DFT results

1. monoclinic HfO2 (space group P21/c), W on Hf's site next to interstitial H, net spin 1 μB at charge -2 and 0 μB at charge -3: HSE06 transition level ε(-2/-3) measured from the VBM 5.21 eV, transition level ε(-2/-3) measured down from the CBM 0.51 eV